At the hybrid DFT (HSE06) level, rhombohedral PdAu2Zn2 (R-3m) shows a B_0 of 132 GPa.
According to PET-MAD-S 1.6 (machine-learned potential), tetragonal In4SnS3 (I4/mmm) (lattice parameters set to In4GeS3 values) (remark: without LO-TO splitting) has a highest Γ-point phonon frequency of 220 cm^-1.
According to r2SCAN+D3(BJ)-ATM, tetragonal MgY2Al7 (P-4m2) has a volume of 20.1 Å3/atom.
At the hybrid DFT (HSE06) level, tetragonal FeGa2Te4 (P-42m) (uniaxial strain ε = -3.6% along [001]) (remark: not the ground state) shows a net spin moment of 0.57 Bohr magnetons per atom.
According to r2SCAN+D4, triclinic La2TeSeO6F2 (P1) has a one-third of the trace of the high-frequency dielectric tensor of 2.964 and a zero-frequency electronic refractive index (directional average) of 1.722.
According to revTPSS, orthorhombic VWCuPt (Pmmm) has a DOS near E_F (about ±0.2 eV) of 0.976 states/eV per atom and an average electron speed at the Fermi level of 3.550 10⁵ m/s.
At the HSE03 level, cubic Nb6RhGa (Pm-3) shows a calculated E_gap of 0.00 eV.
At the HSE06+D3(BJ) level, trigonal ordered Ga0.625Al0.375Te0.125Se0.875 (P3m1) shows a calculated minimum direct energy gap of 1.489 eV, a reciprocal of the direction-averaged inverse hole effective mass of 0.275 m₀, a G_VRH of 22.78 GPa, a Hill-averaged Young's modulus of 56.54 GPa, an elastic stiffness c11 of 103.2 GPa and an elastic stiffness c12 of 27.54 GPa.
At the SG4 level, tetragonal TaNb2Pd3 (P4/mmm) shows a formation energy from the elements of -0.32 eV/atom.
According to DFT (r2SCAN), Ta5VSn6 (C2/m) has an average nearest-neighbor distance around V (CN = 10) of 2.851 angstrom and an average nearest-neighbor distance around Ta (CN = 10) of 2.882 angstrom.
According to hybrid DFT (HSE06), FeTeSe (Pmn21) has a calculated E_gap of 1.34 eV.
At the DFT (r2SCAN) level, orthorhombic Rb2AuBr (Cmcm) (remark: without LO-TO splitting) shows a highest Γ-point phonon frequency of 110 cm^-1.
According to DFT (r2SCAN), hexagonal Zr6AuP2 (P-62m) has a ρ_ph(300 K) in the ab plane of 113.8 micro-ohm cm, a c-axis electron-phonon resistivity at 300 K of 35.28 micro-ohm cm, a total EPC strength λ of 0.499 and an electron MFP at 300 K of 3.136 nm.
According to DFT (PBEsol), tetragonal In2B3N5 (I-4m2) has a volume of 9.0 Å3/atom.
At the hybrid DFT (HSE06) level, rhombohedral Y2Te3 (yttrium sesquitelluride) (R-3c) shows a calculated minimum direct energy gap of 2.038 eV.
At the HSEsol level, orthorhombic Hf2Sn (Cmmm) shows a volume of 21.0 Å3/atom.
According to hybrid DFT (HSE06), tetragonal K2GeMoN4 (I-4) (remark: without LO-TO splitting) has a highest Γ-point phonon frequency of 1063 cm^-1.
According to PET-OMAD-S+D3(BJ) (machine-learned potential), tetragonal Au2ZnSnS4 (I-42m) (remark: without LO-TO splitting) has a highest Γ-point phonon frequency of 319 cm^-1.
According to hybrid DFT (HSE06), rocksalt zinc(II) oxide (Fm-3m) (uniaxial strain ε = -1% along [111]) has a calculated minimum direct energy gap of 3.934 eV. As measured, unstrained ZnO (wurtzite, P63mc) has a band gap of 3.2 eV.
According to HSEsol, orthorhombic TaNb2Mo3 (Cmmm) has a DOS near E_F (about ±0.2 eV) of 0.541 states/eV per atom.
According to DFT (r2SCAN), tetragonal Fr2MnI2Cl4 (I4/mmm) (-1% biaxial strain parallel to (001)) (remark: without LO-TO splitting) has a highest Γ-point phonon frequency of 341 cm^-1.
According to DFT (LDA), tetragonal LaMn2Ga2 (I4/mmm) (remark: not the ground state) has a net spin moment of 0.86 Bohr magnetons per atom.
According to EAM (force field), tetragonal Ti3Co2Cu (P4/mmm) (-1.5% biaxial strain parallel to (001)) has a lowest zone-center optical phonon frequency (negative if imaginary) of 125.9 cm^-1.
According to DFT (r2SCAN), monoclinic KCuH2 (C2/m) has a formation energy from the elements of -0.20 eV/atom.